hydroxylated (0001) surface of α-Al<sub>2</sub>O<sub>3</sub> with a bridging OH density of 15.3 nm⁻², reaction O-H* + MgCp2 → O-Mg(C5H5)* + CpH (first ligand exchange), 1.37 nm² simulation cell by r²SCAN+rVV10 (remark: this method missed its lab check on barriers; a higher saddle may lie on the way; the path ends above the lowest product, and the step's own rise may be far lower) -> overall reaction barrier, maximum energy rise from any state to a subsequent state, including product desorption 0.98 eV
OH-terminated α-cristobalite SiO<sub>2</sub>(101) (4.9 single silanols/nm²), etch step (*NH)3SiF + HF(g) + HF(g) → (*NH)2SiF2 + *NH2 + HF(g) (HF breaking the Si-N back bond, with a second HF as the proton's relay; NH in place of three of the site's O neighbours), in-plane supercell area: 1.63 nm2 by r²SCAN+rVV10 (remark: this method missed its lab check on barriers; a better way to the gas may need less; a higher saddle may lie on the way; the saddle covers only a later part of the step) -> overall activation energy with desorption included, taken as the largest climb from any state to a later one 0.67 eV
Ge(111):H (1 H per top Ge), etch step (*Ge)GeF3 + HF(g) + HF(g) → *GeH + GeF4(g) + HF(g) (HF breaking the last Ge-Ge back bond, with a second HF as the proton's relay; once the site has reacted with 2 HF), lateral cell size: 1.25 nm² by RPBE//r²SCAN+rVV10 (remark: r2SCAN+rVV10 missed its lab check on barriers; a better way to the gas may need less; other bonds change too; the product probably lies well above its usual form) -> effective barrier (largest energy rise from an earlier to a later state along the pathway, including desorption) 2.44 eV
fluorinated wurtzite ZnO(10-10), with 11.9 F per nm², ligand transfer F* + Ga(CH3)3 → CH3* + GaF(CH3)2, which hands CH3 to a top Zn atom (originally bonded to 4 F and 1 O), 1.34 nm² cell by RPBE//r²SCAN+rVV10 (remark: r2SCAN+rVV10 missed its lab check on barriers; a higher saddle may lie on the way; a lower path may exist; a more strongly bound state lies off this path; the barrier may be largely the molecule's release from another site; the surface is metastable, as it has a lower form) -> overall activation energy with desorption included, taken as the largest climb from any state to a later one 0.63 eV
N out-diffusion at the Mo(100) surface, N areal density 1.3 nm⁻², from the energetically preferred site 2.15–4.3 Å below the surface to that in the top 2.15 Å by r²SCAN+rVV10 on rescaled rev-vdW-DF2 geometries (remark: the same calculation in rev-vdW-DF2 missed its lab check) -> zero-point-exclusive overall barrier height 1.06 eV
inward hopping of C atoms at the stepped (211) facet of Rh, from the most stable adsorbed state of C to its most stable absorbed state at depth ≤ 2.15 Å, at 1.4 atoms/nm² by r²SCAN+rVV10 on rescaled rev-vdW-DF2 geometries (remark: the same calculation in rev-vdW-DF2 missed its lab check; the slab may have a lower magnetic state) -> zero-point-exclusive overall barrier height 1.55 eV